NiSnSb2S6 [P21/c]
functional: r2SCAN+rVV10
density: 4.73 g/cm³
energy above competing phases: 13 meV/atom
cohesive energy: 3.65 eV/atom

SnGaNO4 [Pmn2_1, #31]
functional: r2SCAN+rVV10
density: 5.09 g/cm³
energy above competing phases: 49 meV/atom
cohesive energy: 4.83 eV/atom

mazorite (barium phosphate)
functional: r2SCAN+rVV10
density: 5.31 g/cm³
energy above competing phases: -163 meV/atom
cohesive energy: 6.03 eV/atom
expt.: density 5.25 g/cm³

WScAs3 [I4/mmm, #139]
functional: r2SCAN+rVV10
density: 7.15 g/cm³
energy above competing phases: 297 meV/atom
cohesive energy: 4.76 eV/atom
states at Fermi level: 0.33 per eV per atom

VSc6Cu5O13 [Pmm2, #25]
functional: r2SCAN+U
density: 4.49 g/cm³
energy above competing phases: 47 meV/atom
states at Fermi level: 0.02 per eV per atom

VO2 (vanadium dioxide) [I-4m2, #119]
functional: r2SCAN
density: 4.01 g/cm³
energy above competing phases: 197 meV/atom
cohesive energy: 5.89 eV/atom
states at Fermi level: 0.39 per eV per atom
expt.: VO2 (monoclinic, P21/c): cohesive energy 5.9241 eV per atom (0 K); VO2 (P21/c): density 4.68 g/cm³

hcp FeH [P63/mmc]
functional: r2SCAN
density: 6.93 g/cm³
energy above competing phases: 73 meV/atom
cohesive energy: 3.43 eV/atom
states at Fermi level: 0.39 per eV per atom

Fe4Ge3F24 [R-3]
functional: r2SCAN+U+rVV10
density: 4.03 g/cm³

Bi2PN [P1, #1]
functional: r2SCAN+rVV10
density: 7.73 g/cm³
energy above competing phases: 101 meV/atom
cohesive energy: 3.44 eV/atom
states at Fermi level: 0.11 per eV per atom

MoNbBaKO6 [Fddd, #70]
functional: r2SCAN
density: 5.87 g/cm³
cohesive energy: 5.92 eV/atom
states at Fermi level: 0.113 per eV per atom

AlLaSr [P2/m, #10]
functional: r2SCAN
density: 3.83 g/cm³
energy above competing phases: 24 meV/atom
cohesive energy: 3.39 eV/atom
states at Fermi level: 0.54 per eV per atom

MoSnN [P321, #150]
functional: r2SCAN+rVV10
density: 6.53 g/cm³
energy above competing phases: 133 meV/atom
cohesive energy: 5.03 eV/atom
states at Fermi level: 0.24 per eV per atom

Mo3Ge2 [P321, #150]
functional: r2SCAN
density: 8.71 g/cm³
energy above competing phases: 167 meV/atom
cohesive energy: 4.91 eV/atom
states at Fermi level: 0.52 per eV per atom

LaGa2P3 [Cmc21]
functional: r2SCAN+rVV10
density: 4.29 g/cm³
energy above competing phases: 214 meV/atom
cohesive energy: 4.22 eV/atom

FeB (iron monoboride) [Cmcm, #63]
functional: PBEsol
density: 7.16 g/cm³
energy above competing phases: -59 meV/atom
states at Fermi level: 0.78 per eV per atom
expt.: FeB (Pnma): density 6.75 g/cm³

Ni5B3 [P4/ncc, #130]
functional: r2SCAN
density: 7.91 g/cm³
energy above competing phases: 32 meV/atom
cohesive energy: 5.48 eV/atom
states at Fermi level: 0.36 per eV per atom